With rev-vdW-DF2, we obtain for the reaction MoO2Cl2* → MoOCl2* + O* on Mo(321) precovered with 16.2 B per nm² (1.11 nm² cell) (remark: this method missed its lab check on clean surfaces' barriers; the search may have missed a lower arrangement of the layer) an E_TS − E(gas-phase reactant) of -2.31 eV and an E_TS(covered) − E_TS(clean), both relative to the gas phase of 3.58 eV.

With rev-vdW-DF2, we obtain for Al(CH2CHCH2)I* → AlI* + CH2CHCH2* on Al-terminated NiAl(100) (remark: this method puts whole depositions too far uphill) a reaction energy with each species adsorbed separately of -0.70 eV.

Calculations on an isolated Zn adatom on Pd(111) with transition-state theory on r²SCAN+rVV10 with PBEsol's prefactor (remark: this method missed its lab check on barriers; the slab's magnetism may be an artefact) yield a rate constant k_hop(25 °C) per path, easiest direction of 1.4e+10 s⁻¹ and a rate constant k_hop(100 °C) per path, easiest direction of 3.8e+10 s⁻¹.

Calculations on a C atom (bonded to O and Mo; one of 6 alike) of intact adsorbed Mo(CO)6 on hydroxylated m-HfO2(-111) with 2.3 terminal OH, 2.3 bridging OH and 2.3 H2O per nm² (coverage 0.76 per nm²) with r²SCAN ΔSCF on r²SCAN+rVV10 geometries (remark: not checked against measurements; less sure, as electrons probably drifted into a level that the hole pulls down) yield a core-level C 1s binding-energy shift relative to C bonded to O and Mo in gaseous hexacarbonylmolybdenum of -0.46 eV and a final-state (screening) part of the C 1s shift (relative to C bonded to O and Mo in gaseous hexacarbonylmolybdenum) of -0.84 eV.

Calculations on an isolated Zr adatom on Ag(100) with r²SCAN+rVV10 yield an energy change for site exchange with a surface atom of -1.203 eV.

Calculations on an O vacancy with added NH near the interface of amorphous Al2O3 on amorphous In3GaZn2O8 (0.4 Å into the amorphous In3GaZn2O8 from interface 1) with HSE06 hybrid DFT (remark: one site in one model; a lower structure may be missing; the passivant doesn't stay bonded at the defect; includes a wider rearrangement of the stack; an unsure charge correction; not checked against measurements) yield a reaction energy of passivation referenced to N2 and H2 molecules (exothermic < 0), Fermi level at amorphous In3GaZn2O8 mid-gap of 0.58 eV and a passivation reaction energy using NH3 as the source and giving off H2 (negative for exothermic), with E_F at mid-gap of amorphous In3GaZn2O8 of 1.69 eV.

With r²SCAN+rVV10, we obtain for an orthorhombic (Pca2_1) Hf0.5Zr0.5O2(111) ferroelectric capacitor with Ru(0001) electrodes at zero bias (6 cation planes thick, ordered alloy, hcp Ru strained to fit the film, abrupt single-domain model, polarization counted from cubic fluorite, with V in place of all the outermost cations and 1/2 O added for each outermost cation at its top interface, polarized away from the top interface, planes counted from the interface that the polarization points away from) (remark: not checked against measurements) a Fermi-level density of states of cation layer 1 of 1.5 per eV per cation, a Fermi-level density of states of cation layer 2 of 0.014 per eV per cation, a Fermi-level density of states of cation layer 3 of 0.00064 per eV per cation, a Fermi-level density of states of cation layer 4 of 0.00032 per eV per cation, a Fermi-level density of states of cation layer 5 of 0.0055 per eV per cation and a Fermi-level density of states of cation layer 6 of 0.11 per eV per cation.

Calculations on the B_Ga-Ga_i associate in wurtzite GaN (charge +1, Cs symmetry) with RPBE at r²SCAN's lattice yield a B–N bond length at the defect of 1.284 Å.

Calculations on CNH on Si/Ti-terminated Ti5Si3(0001) with r²SCAN+rVV10//rev-vdW-DF2 (remark: the same calculation in rev-vdW-DF2 missed its lab check; run without spin, with rev-vdW-DF2's change with spin added; the program warned about an electronic state; an adsorbed atom has sunk below the surface) yield an E_form (ref. CH4(g), NH3(g), H2(g)) of 0.05 eV.

Calculations on the gas-phase protolysis Hf(N(CH3)2)4 + (CH3)3CNH2 → Hf((CH3)3CNH)(N(CH3)2)3 + HN(CH3)2 with transition-state theory with Eckart tunneling on ωB97M-V//ωB97X-D3(BJ) (remark: this method missed its lab check on rates) yield a base-10 logarithm of the high-pressure-limit probability of reaction per collision at 100 °C of -7.3, a base-10 logarithm of the high-pressure-limit probability of reaction per collision at 200 °C of -7.2, a base-10 logarithm of the high-pressure-limit probability of reaction per collision at 300 °C of -7.1 and a base-10 logarithm of the high-pressure-limit probability of reaction per collision at 400 °C of -7.0.

With ωB97X-D3(BJ), we obtain for the gas-phase silylation CoCl2 + SiH2Cl2 → Co(SiHCl2)Cl + HCl an internuclear separation of the reacting Co–Cl bond in the first reactant of 2.09 Å, a Mayer bond order of the first reactant's reacting cobalt–chlorine bond of 1.13, a q_Hirshfeld(Co) in the first reactant of 0.44 e, a separation between the H and Si atoms of the second reactant's reacting bond of 1.47 Å and a H–Si Mayer bond order in the second reactant (reacting bond) of 0.94.

With HSE06 on r²SCAN geometries, we obtain for a hydroxyl's O at interstitial H (charge -1; with two electrons trapped on metals) in amorphous In-Ga-Zn-O (In:Ga:Zn = 10:1:1) (remark: such values missed their lab check; a learned potential made the glass; most sites may ionize in a larger cell; some sites aren't minima in HSE06; most sites include a lasting rearrangement of the glass; most sites are probably less stable than at charge +1) a mean absolute nuclear quadrupole coupling constant C_Q of oxygen-17 across 30 sites of 5.59 MHz, a min abs(C_Q) of ¹⁷O over 30 sites of 3.92 MHz, a largest absolute ¹⁷O quadrupole coupling constant C_Q among 30 sites of 7.07 MHz, a ¹⁷O NQCC (C_Q) magnitude scatter (1σ, N = 30 sites) of 0.84 MHz, a size of the quadrupole coupling C_Q of ¹⁷O, mean over the 7 sites where it's bonded to 2 In of 5.76 MHz and an unsigned ¹⁷O QCC (C_Q), avg. of the 3 O(2 In, 1 Ga) sites of 5.62 MHz.